Calculated properties

Crystal; Space group; System; Method; Remark; Result; expt.
B4PAsSb2; R3m; -; PET-OMat-S+D3(BJ) (machine-learned potential); -; cell volume per atom 15.2 Å³/atom; -
cubic CuSbSn; F4̄3m; -; r²SCAN-L; -; theoretical E_gap 0.00 eV; -
rhombohedral HfMoO₆V₂; R3; -; r²SCAN+D3(BJ); doubtful; total magnetic moment per atom 0.20 μB per atom; -
hexagonal AuBa₂P₂Pd; P6̄m2; -; DFT (r2SCAN); -; "C44 31.57 GPa; VRH Poisson's ratio 0.279; polycrystalline longitudinal elastic wave velocity vl 4.059 km s⁻¹; transverse acoustic velocity vT in polycrystalline form 2.246 km s⁻¹; θD from elastic constants 254.4 K"; -
monoclinic Hg₃Se₂Te; C2; -; M11-L; -; electron effective mass 0.24 m_e; -
triclinic Br₅CaClMn; P1; -; r²SCAN+rVV10; -; "crystal density 3.775 g cm⁻³; nearest-neighbor distance averaged over all atoms 2.446 Å; a 6.340 Å; b 6.704 Å; c-axis lattice parameter 6.763 Å; mean nearest-neighbour distance of Cl 2.293 Å"; -
AuSbSn; F-43m; -; N12; -; cell volume per atom 25.5 Å³/atom; -
monoclinic Sn₂Te₆Zr; C2/m; -; BEEF-vdW; doubtful: it relaxed to a cell whose proportions differ from the given one's by over 8%; heat of formation -0.32 eV/atom; -
γ-MgH2; Pbcn; started as Pbcn; PET-OMAD-S (machine-learned potential); -; heat of formation -0.21 eV/atom; MgH2 (P42/mnm): formation enthalpy = -74 kJ/mol (from hydrogen-saturated metal and H2 gas, van't Hoff plot)
cubic CdCl₃Na; Pm3̄m; -; CHGNet 0.3.0 (machine-learned potential); without LO-TO splitting; ω_max(Γ) 211 cm-1; -
SnBi4S7; P-3m1; +2.4% uniaxial strain along [11-20]; PBE0; -; theoretical smallest direct gap 1.671 eV; -
CaCu3Si; I4mm; -; PET-OMat-S (machine-learned potential); -; lowest zone-centre optic mode frequency (negative when imaginary) 55.05 cm-1; -
triclinic BiInO₈Ta₂; P1̄; under biaxial strain of -1.6% in the (001) plane; hybrid DFT (HSE06); -; lowest zone-centre optic mode frequency (negative when imaginary) 54.92 cm-1; -
monoclinic Cl₂F₂Mo; P2/c; at 4.5 gigapascals; DFT (r2SCAN); -; total magnetic moment per atom 0.40 μB per atom; -
rhombohedral BaCdRu₂; R3̄m; -; DFT (PBEsol); -; "C44 10.70 GPa; VRH Poisson's ratio 0.351; polycrystalline longitudinal elastic wave velocity vl 3.889 km s⁻¹; transverse acoustic velocity vT in polycrystalline form 1.861 km s⁻¹; θD from elastic constants 212.2 K"; -
Rb3TeF; Pm-3m; +3% biaxial strain in the (001) plane, other dimensions held; DFT (PBEsol); -; "E_strain 7.699 meV/atom; half-trace of the in-plane stress tensor (compression negative) 1.273 GPa"; -
211 MAX phase AlCTa₂; -; under biaxial strain of -3% in the (112̄0) plane; DFT (PBEsol); -; cell volume per atom 13.6 Å³/atom; -
rhombohedral BrCl₂Rb; R3̄m; in the CsBrCl₂ lattice; PBE0; -; theoretical smallest direct gap 4.785 eV; -
tetragonal Cu₃Ga₄Pt; P4/mmm; in the Ir₃PtGa₄ lattice; DFT (r2SCAN); -; "nearest-neighbor distance averaged over all atoms 2.637 Å; average distance from the Cu site to the atoms in its nearest-neighbour shell 2.754 Å"; -
trigonal AlGeO₃; P3̄1m; at 2.5 gigapascals; DFT (r2SCAN); -; "a 4.802 Å; c-axis lattice parameter 5.738 Å; crystal density 4.277 g cm⁻³; nearest-neighbor distance averaged over all atoms 1.802 Å; shortest Ge–neighbor distance in the first coordination shell 1.781 Å; longest center-to-vertex distance in the Ge coordination polyhedron 1.781 Å"; -
monoclinic MoNbW₄; C2/m; at 2 gigapascals; LAK; -; DOS within ~0.2 eV of EF 0.344 states/eV per atom; -
NiAs-type AsTi; -; shear strain of +4.5% between the [112̄0] and [11̄00] directions; WC; -; "DOS within ~0.2 eV of EF 0.805 states/eV per atom; average Fermi velocity 2.912 10⁵ m/s"; -
trigonal NbPt₂Se₃Te₃; P3m1; -; HSE06+D3(BJ); -; cell volume per atom 21.6 Å³/atom; -
Ga2AsP; Cm; -; DFT (r2SCAN); -; B0 80 GPa; -